Computed values

formula & symmetry & theory & calculated direct gap E$_g$,dir [eV] \\
\hline
AgAlSnS4 & I-4 & PBEsol+D3(BJ) & 1.614 \\